Computed values

With DFT-r2SCAN, we obtain for double perovskite Ba2CaTeO6 a mass per unit volume of 6.01 g/cm³, a ΔE vs. competing phases of -93 meV atom⁻¹ and an atomisation energy per atom of 5.18 eV atom⁻¹. In experiments on Ba2CaTeO6 (Fm-3m), the density is 6.04 g/cm³ (perovskite-type, X-ray density).
Calculations on Ce2 O9 Ti3 (P4/mmm) with r2SCAN+U yield a V/N of 12.5 A^3/atom.
With r2SCAN+U, we obtain for I3 Mn1 Rb1 (P6_3/mmc) a net spin moment of 0.00 μB per atom.
Calculations on cubic ZnIn2S4 (start: r²SCAN) with G0W0@r2SCAN yield a lowest direct QP gap from one-shot GW starting from r2SCAN of 2.80 eV and an Eg,dir − Eg (G0W0 on r2SCAN) of 0.14 eV. As measured, ZnIn2S4 (hexagonal, P63mc) has an optical gap of 2.44 eV (powder, hydrothermal flower-like particles about 1 um across, approximate value, UV-vis diffuse reflectance).
With DFT-r2SCAN, we obtain for B4 F13 K1 (R3) an enthalpy of formation of -3.06 eV atom⁻¹.
With DFT-r2SCAN, we obtain for Ca2 In1 Mg3 (P6_3/mmc) an enthalpy of formation of -0.29 eV atom⁻¹.
With DFT-r2SCAN, we obtain for Al2 B2 Rh9 Y5 (R-3m) a bulk modulus B of 158 GPa.
Calculations on Ag2 La1 Lu1 S4 (P2_1) with DFT-r2SCAN yield a bulk modulus B of 45 GPa.
With DFT-r2SCAN, we obtain for PdAuSb4 (Amm2) a mass per unit volume of 8.64 g/cm³, a ΔE vs. competing phases of 102 meV atom⁻¹, an atomisation energy per atom of 3.06 eV atom⁻¹ and an electronic DOS g(EF) of 0.43 per eV per atom.
With r2SCAN+U, we obtain for LiMn2O2(AsO4) (P-1) (element: Li) an E_hull after complete Li extraction of 49 meV atom⁻¹.
Calculations on Mo3ReSi8 (P4/mmm) with DFT-r2SCAN yield a calculated bandgap of 0.00 eV.
Calculations on Ca1 F6 Li2 Mg1 (P2_1) with DFT-r2SCAN yield a mass per unit volume of 2.89 g/cm³, a ΔE vs. competing phases of 44 meV atom⁻¹ and an atomisation energy per atom of 4.87 eV atom⁻¹.
With DFT-r2SCAN, we obtain for Tl2CO3·H2O (Cm) a net spin moment of 0.00 μB per atom.
With DFT-r2SCAN, we obtain for TiB (R-3m) a mass per unit volume of 4.40 g/cm³, a ΔE vs. competing phases of 94 meV atom⁻¹, an atomisation energy per atom of 6.24 eV atom⁻¹ and an electronic DOS g(EF) of 0.38 per eV per atom. Measurements on TiB (Pnma) find a density of 4.5 g/cm³ and a cohesive energy of 279 kcal/mol, or 6.05 eV per atom (298 K).
Calculations on As3 Na2 Rb1 Zn3 (P4/nmm) with DFT-r2SCAN yield a mass per unit volume of 4.58 g/cm³, a ΔE vs. competing phases of 24 meV atom⁻¹ and an atomisation energy per atom of 2.30 eV atom⁻¹.
Calculations on Cs1 H4 Mn1 O4 (P-1) with r2SCAN+rVV10 yield a mass per unit volume of 3.77 g/cm³ and an atomisation energy per atom of 3.94 eV atom⁻¹.